Formula & Symmetry & Functional & Result \\
\hline
B$_{4}$LiMn & P6/mmm, #191 & DFT-r2SCAN & cell volume per atom 8.4 Å³ per atom \\
Ga$_{5}$PdSr$_{3}$ & P$\bar{6}$2m, #189 & DFT-PBEsol & total magnetic moment per atom 0.00 μ_B/atom \\